1. gas-phase dissociation LaHEt2 → LaEt2 + H: ωB97M-V//ωB97X-D3(BJ) (remark: not checked against measurements) energy required to break the bond at T = 0 K 3.11 eV
2. the gas-phase dissociative electron attachment e⁻ + SiH3(tBu) → SiH2(tBu)⁻ + H: ωB97M-V//ωB97X-D3(BJ) (remark: not checked against measurements) 0 K thermochemical threshold energy 2.57 eV
3. a 3-layer stack of MoSe2 in AbA BcB AbA stacking, sites lettered from the bottom, anions in capitals, doped by two symmetric gates, carriers at 300 K, atoms held fixed, steps are vacuum above minus below, each extrapolated to the plane midway between the outermost atoms: DFT (LDA) (remark: the same calculation in r2SCAN+rVV10 missed its lab check) electrostatic potential difference across the stack at a hole concentration of 3×10¹³ cm⁻² 0.0 mV, electrostatic potential difference across the stack at a hole concentration of 1×10¹³ cm⁻² 0.0 mV, electrostatic potential difference across the stack at a hole concentration of 0.3×10¹³ cm⁻² 0.0 mV, electrostatic potential step without doping 0.0 mV, potential step at an n-type carrier density of 0.3×10¹³ cm⁻² 0.0 mV, potential step at an n-type carrier density of 1×10¹³ cm⁻² 0.0 mV
4. oxygen vacancy in 1:3:2 amorphous In-Ga-Zn oxide (In:Ga:Zn cation ratio), Δμ = 0 relative to ½O2, EF = CBM, sample 4 with 168 atoms: DD-PBE0 (remark: a learned potential made the glass; not checked against measurements; corrected for the glass's own relaxation) site-minimum formation energy, charge +2 3.50 eV, site-minimum formation energy, charge 0 2.32 eV